Calculated properties

Within transition-state theory on HSE06-D3(BJ)//r2SCAN+rVV10 with a ωB97M-V cluster correction, the reaction Si3H8(g) → Si2H5* + SiH3* (dissociative adsorption) at two bonded surface atoms (bare Si and bare Si) on Si(110) with H termination away from the reaction site (surface supercell of 1.25 nm²) (remark: r2SCAN+rVV10 missed its lab check on barriers; a lower path may exist) is found to have a log10 of the number of barrier crossings per second per free site from the gas at 1 Torr, 400 °C of 0.8, a log10 of the number of barrier crossings per second per free site from the gas at 1 Torr, 600 °C of 0.7, a log10 of the number of barrier crossings per second per free site from the gas at 1 Torr, 800 °C of 0.7, a log10 of the number of barrier crossings per second per free site from the gas at 1 Torr, 1000 °C of 0.7, a log10 of the rate coefficient in s⁻¹ for crossing the barrier out of the adsorbed state at 400 °C of 8.2 and a log10 of the rate coefficient in s⁻¹ for crossing the barrier out of the adsorbed state at 600 °C of 9.1.